## La7In (Fm-3m)
hybrid DFT (HSE06) results
cell volume per atom: 35.2 Å³ per atom